DFT results

shorted metal-ferroelectric-metal structure of Pca2_1 ZrO2(001) with N-terminated VN(111) as top and bottom electrodes, abrupt monodomain MFM stack, ferroelectric of 8 cation layers, rs-VN strained to its lattice, P with respect to cubic fluorite by r²SCAN+rVV10 (remark: the same calculation in HSE06 missed its lab check; the electrode is strained by up to 5.0%; an electrode reconstructed) → electron barrier (interface that the polarization points away from) 2.05 eV, electron barrier (interface that the polarization points toward) 2.54 eV, hole barrier (interface that the polarization points away from) 2.40 eV, hole barrier (interface that the polarization points toward) 1.90 eV
parallel-plate capacitor of wurtzite-type Al0.67Sc0.33N(0001) with both Al(111) plates grounded, 8 cation planes thick, ordered alloy with zigzag chains of the rarer cation, fcc Al strained to fit the film, abrupt single-domain model, with 1 N removed and 1 O added for each outermost cation at its top interface, polarized toward the top interface by PBEsol on r²SCAN+rVV10 geometries (remark: the same calculation in HSE06 missed its lab check; an electrode reconstructed; carriers spilled into the film in r2SCAN+rVV10, so barriers and fields reflect a pinned band edge, not the interface) → electron barrier (interface that the polarization points away from) 0.51 eV, electron barrier (interface that the polarization points toward) -0.47 eV, hole barrier (interface that the polarization points away from) 2.01 eV, hole barrier (interface that the polarization points toward) 2.99 eV